Computed values

[HSE06 (on a learned potential's structures, which DFT didn't relax again where its forces were small, with any size correction from that potential's own relaxations, and in HSE06's lattice)] columbite MgNb2O6 (remark: here with no correction for the supercell's size): migration barrier for O by vacancies along the easiest path, by HSE06 = 1.06 eV
[a search for hops corrected in HSE06 (with a learned potential, which alone relaxed some or all structures)] Sr4CuFe3O12 (space group P4/mmm, no. 123), ion: O, by: vacancy, directions: 1 (remark: here with no correction for the supercell's size): migration barrier for O by vacancies along the easiest path, by HSE06 = 0.74 eV